Simulation summary

fluorinated (-111) face of monoclinic-phase HfO₂ carrying 18.3 fluorine atoms per square nanometer, surface Hf atom (bonded to 3 O and 4 F, and to S of the adsorbate; 2.1 Å below the adsorbate-free surface's top heavy atom) beside intact adsorbed BuSH, adsorbed at a surface density of 0.76 × 10¹⁴ per cm² by HSE06 ΔSCF on r2SCAN+rVV10 geometries (remark: its lab check passed, but had no case like this; the surface is metastable, as it has a lower form; its calibration, in a metal, may not carry over; a bond of the surface opens; less sure, as electrons probably drifted into a level that the hole pulls down; less sure for a transition metal in a compound) -> core-level Hf 4f7/2 binding energy (from the vacuum level of the adsorbate-free surface, calibrated to one measured line) 24.76 eV